Simulation summary

* gaseous WF6(NHMe2): PBE0-D3(BJ) permanent dipole moment 5.83 D, E(HOMO) -9.63 eV, calculated frontier orbital energy gap 6.32 eV, vibrational zero-point energy 295.9 kJ mol⁻¹, standard molar entropy at 298 K 449 J/(mol K), calculated harmonic wavenumber of the strongest IR absorption band 678 cm^-1
* Ru(C$_6$H$_6$)(TMM)/N$_2$H$_4$ process for thermal ALD of Ru on Ru(0001), doses: 10 Pa for 2 s then 100 Pa for 10 s, with 5 s purges, tmm: trimethylenemethane: a mean-field microkinetic model on r²SCAN+rVV10//rev-vdW-DF2 (worse than guessing on published processes) (remark: this model missed its lab check; the model has no sink for the precursor's carbon, so any that stays limits growth; no growth of Ru, with solid C favoured; that may be false, as this functional puts deposition too far uphill) net number of Ru atoms deposited per unit area per cycle at 100 °C 0.00 atoms/nm², net number of Ru atoms deposited per unit area per cycle at 200 °C 0.00 atoms/nm², net number of Ru atoms deposited per unit area per cycle at 300 °C 0.091 atoms/nm²
* aqueous Ge-O scission with H$_2$O$_2$ as the etching species (no O-O cleavage, GeCl$_3$-OGeH$_3$ cluster for GeO$_2$), 3 further explicit waters, etchant at 1 mol/L, associative path: LC-ωPBE-D3(BJ)/SMD//B3LYP-D4 (remark: this method missed its lab check) Int3 adduct free energy vs. free reactants (25 °C) 41.0 kJ mol⁻¹, relative Gibbs energy of TS4 (Ge-O bond forming, 25 °C, separated reactants = 0) 50.4 kJ mol⁻¹, ΔG(INT4) vs. separated reactants (adduct, 25 °C) 43.7 kJ mol⁻¹, free energy of intermediate 5 (adduct) at 25 °C with respect to the separated reactants 62.2 kJ mol⁻¹, free-energy change for forming the sixth intermediate (adduct) from the separated reactants at 25 °C 41.2 kJ mol⁻¹, Gibbs energy of the seventh transition state relative to the separated reactants (Ge-O breaks, 25 °C) 66.5 kJ/mol
* bare TiN(100), bis(cyclopentadienyl)dihydridomolybdenum adsorbed, 1.16 nm² cell: r²SCAN+rVV10 (remark: crowded by its periodic images; the adsorbed molecule has a nearly broken bond) Δμ$_z$ of the cell on adsorption, with z along the outward normal and positive meaning positive end outward -0.18 e Å, change in work function upon adsorption 0.26 eV, zero-point energy correction to the adsorption energy -0.08 eV, harmonic adsorption entropy at 250 °C and 1 bar -191 J/(mol K)
* α-cristobalite SiO$_2$ (101) with silanol number α$_{OH}$ = 4.9 nm⁻² (single silanols), O atom (in C6H20HfN3O3Zr; bonded to H and Hf; accepting an H bond from O) of the adsorbed product of the step Hf-O-H* + Zr(NMe2)4 → Hf-O-Zr(NMe2)3* + HNMe2 (earlier: HfCl4 binds at O-H and loses Cl as HCl, then H2O replaces the grafted group's Cl with OH, releasing HCl (three times)), coverage 0.61 per nm²: r²SCAN ΔSCF on r²SCAN+rVV10 geometries (remark: its lab check passed, but had no case like this; the product may have lower forms) O 1s core-electron binding energy (CEBE) from the adsorbate-free substrate's vacuum level on a scale anchored to one measured line 537.93 eV, O 1s binding energy shift relative to the substrate peak -0.05 eV, O 1s CLS in the initial-state approximation, relative to the substrate peak 0.02 eV, final-state (screening) contribution to the O 1s binding energy shift from the substrate line -0.07 eV
* gaseous Cu(hfac), name: (hexafluoroacetylacetonato)copper: ωB97X-D3(BJ) ZPE 1.845 eV
* substrate-free TiO$_2$ film (tetragonal rutile, P42/mnm) with (100) orientation and 8 layers of cations, bare: r²SCAN+rVV10 (remark: not checked against measurements) cation-plane spacing d(1–2), numbered from the outermost plane, mean of top and bottom 2.239 Å, cation-plane spacing d(2–3), numbered from the outermost plane, mean of top and bottom 2.335 Å, cation-plane spacing d(3–4), numbered from the outermost plane, mean of top and bottom 2.273 Å, cation-plane spacing d(4–5), numbered from the outermost plane, mean of top and bottom 2.315 Å
* free pair of neutral chlorine and cadmium atoms, lowest electronic state found, relative to the separate atoms: scalar-relativistic PBE0 (remark: not checked against measurements) energy relative to the separated atoms at R = 2.2 Å -1.901 eV
* low-density amorphous structure of InGaZnO$_4$ at 4.75 grams per cubic centimetre, Zn atom (bonded to 4 O; 2.73 Å from the defect) at interstitial H (charge -1; as a hydroxyl; nearest metals Ga at 2.5 Å, Zn at 2.7 Å, In at 2.8 Å, In at 3.1 Å and In at 3.1 Å): HSE06 on r²SCAN geometries (remark: such values missed their lab check; a learned potential made the glass; metals trap two of the electrons, and in HSE06 such forms are almost never as stable as charge +1; includes a lasting rearrangement of the glass) ⁶⁷Zn quadrupolar coupling constant C_Q -26.3 MHz
* Si(100)-(2×1), with one Cl on each dimer atom, etch step Cl2(g) → Cl (on a further Si) + Cl (on a further Si), with the surface's Si-Si parted (the first reaction of Cl2 near the C-Si back bond of (*Si)2CCl2; once the site has reacted with 1 Cl2; C in place of the reacting Si atom), 1.18 nm² cell: r²SCAN+rVV10 (remark: includes the strain of a crowded layer) ΔE$_{ZPE}$, adsorbed reactant to TS 0.01 eV, ΔZPE (separated reactants → TS) 0.01 eV, change in zero-point energy upon adsorption, before reaction 0.01 eV, zero-point term in the energy of reaction, referenced to the separated reactants 0.05 eV
* single Sn atom on free-standing ML 1H-WS$_2$ with a pair of nearest-neighbour vacant S columns: r²SCAN+rVV10 (remark: this method missed its lab check) saddle-point energy for permeation relative to the free atom -0.08 eV, energy change on moving one Sn atom from the bulk to the transition state for crossing the sheet 3.32 eV, transition-state energy for passing through the sheet, relative to an adatom on the pristine sheet 0.94 eV
* F-terminated β-Ga$_2$O$_3$(010) (11.6 F/nm²), reaction Ga* + F* + CH3SH(g) → Ga(SCH3)* + HF(g) at a top Ga atom (originally bonded to 3 F and 2 O), 1.37 nm² cell: ωB97M-V//r²SCAN+rVV10 (remark: not checked against measurements; the surface is metastable, as it has a lower form) reaction energy for uptake of the ligand -0.86 eV
* w-GaN(0001) parallel-plate capacitor (RhAl(110) plates, shorted, V = 0), 8 cation planes thick, CsCl-type RhAl strained to fit the film, abrupt single-domain model: r²SCAN+rVV10 (remark: not checked against measurements; the electrode is strained by up to 7.4%) out-of-plane internal field E$_{int}$ in the film (positive if parallel to the polarization) 4.3 MV/cm
* indium gallium oxide (amorphous, 1 In per 2 Ga), O atom (bonded to 3 Ga; 2.64 Å from the defect) at interstitial H (charge +1; as a hydroxyl; nearest metals Ga at 2.3 Å, In at 2.5 Å, In at 2.5 Å, Ga at 2.7 Å and Ga at 2.9 Å): HSE06 on r²SCAN geometries (remark: such values missed their lab check; a learned potential made the glass) ¹⁷O quadrupolar coupling constant C_Q 5.33 MHz
* Fe2P-type Pt$_2$Ge, r2SCAN structure: LAK (ρ₀λ)_a, constant mean free path 26.6 ×10⁻¹⁶ Ω m², resistivity–mean free path product for transport along c, constant-λ approximation 14.7 ×10⁻¹⁶ Ω m², resistivity scaling figure of merit ρλ (constant-λ approximation, from orientation-averaged σ) 21.0 ×10⁻¹⁶ Ω m²
* Rh(acac)3* → Rh(acac)2* + acac* on H-precovered Rh(111) (5.1 H/nm²), 1.57 nm² cell, acac: acetylacetonate: rev-vdW-DF2 (remark: this method missed its lab check on clean surfaces' barriers; DFT didn't follow the whole path; the clean surface's value is doubtful) E$_{TS}$(covered) − E$_{TS}$(clean), both relative to the gas phase 0.27 eV
* cluster of 3 Al atoms on the bare monoclinic HfO$_2$(-111) surface, unreacted with the surface: r²SCAN+rVV10 (remark: this method missed its lab check) energy of the heaped or upright form less the flat-lying form 0.39 eV
* formation of the SiH$_3$⁺ fragment ion via e⁻ + P(SiH$_3$) → P + SiH$_3$⁺ + 2e⁻ in the gas phase: B2GP-PLYP-D3(BJ)//ωB97X-D3(BJ) (remark: not checked against measurements) minimum energy thermochemically required for the reaction at 0 K 10.61 eV
* vapor-phase elimination of atomic F from NiFCl to give NiCl: r²SCAN-D4//ωB97X-D3(BJ) (remark: not checked against measurements) bond dissociation energy D_0 5.11 eV
* zinc-blende InP (F-43m), vacancy of P, net spin 0 μB at charge +3 and 1 μB at charge +2: DD-r²SCAN (remark: one charge is never the lowest (negative U); such values missed their lab check) emission FWHM at 0 K for electron capture in charge state +3 0.15 eV
* zinc-blende GaP (F-43m, #216), N$_\text{P}$–V$_\text{P}$ complex, in its lowest form at each charge: DFT-r2SCAN (remark: not checked against measurements) (-/+) level relative to the valence band maximum 0.81 eV, ∂(ε(+1/-1) − E$_{VBM}$)/∂P -41 meV/GPa, pressure coefficient of the (+1/-1) transition level relative to the conduction band, as depth below the CBM 22 meV/GPa
* Y$_2$O$_3$ with an amorphous structure, reaction Y-O + HF → Y-F + H-O of one molecule with one Y-O bond, at one 3.91 Å bond picked for a low transition state, with the attacked Y bonded to 5 O, and the leaving O to 3 Y at angles of 81°, 89° and 136° to the bond: rev-vdW-DF2 on r²SCAN+rVV10 geometries (remark: the same calculation in r2SCAN+rVV10 missed its lab check on reaction energies; a learned potential made the glass; other bonds change too; the search is unsure in glasses with a metal; the molecule falls apart with no barrier; the attacked bond doesn't fully break; counted from a lower form of the glass) Δ$_r$E relative to the infinitely separated molecule and glass, negative if exoergic -1.78 eV
* amorphous HfO2 on amorphous Al2O3, Hf atom (bonded to 6 O at 2.02 to 2.54 Å; 2.1 Å from the defect's centre; 4.7 Å into the amorphous HfO2 from the interface) at an O vacancy (charge +1; spin moment 1 μB; 3.1 Å into the amorphous HfO2 from the interface) in a stack: r²SCAN ΔSCF on HSE06 geometries (remark: atoms' shifts narrowly missed their lab check; one small model of the interface; the mean of any spin-split line; includes a move of the unpaired electrons, which photoemission may not show; the frozen core made Hf's shifts 21% too large in test molecules) ΔE$_B$(Hf 4f) relative to the same atom in the defect-free system 0.27 eV
* amorphous oxide with a metal composition of In:Ga:Zn = 3:1:2, O atom (bonded to 4 Zn; 3.17 Å from the defect) at an O vacancy (charge +2; the missing O was bonded to 1 In, 1 Ga and 2 Zn; nearest metals Zn at 2.0 Å, Zn at 2.3 Å, In at 2.6 Å, Ga at 2.6 Å and In at 3.3 Å): DFT-r2SCAN (remark: such values missed their lab check; a learned potential made the glass) ¹⁷O quadrupolar coupling constant C_Q -1.44 MHz, electric field gradient asymmetry parameter 0.74